formula & space group & functional & density [g/cm³] & energy above competing phases [meV/atom] \\
\hline
K2InBr3 & Cmcm & vdW-DF-cx & 3.50 & 15 \\